First-principles data

Q: What does r²SCAN give for thortveitite-type Sc2Ge2O7?
A: The volume is 12 Å³/atom.